{"compound": "Zr3Pd4P4", "space_group": "Immm, no. 71", "system": "neutral native phosphorus interstitial (P(i)), supercell size: 33 atoms, reference: pure elements", "method": "r2SCAN+SOC", "remark": "doubtful: it includes the strain energy of another functional's geometry", "formation energy [eV]": 1.50}
{"compound": "CoIn2", "space_group": "I4/mcm", "system": "(101) surface, 4.2 Å film", "method": "DFT (LDA)", "calculated band gap Eg [eV]": 0.15}